Computed values

| Crystal | Symmetry | Method | Result |
|---|---|---|---|
| vacancy-ordered double perovskite Cs$_{2}$HfBr$_{6}$ | Fm$\bar{3}$m | r²SCAN | incompressibility 11 GPa |
| NbRu | P4/mmm | r²SCAN | E$_{form}$ -0.21 eV per atom |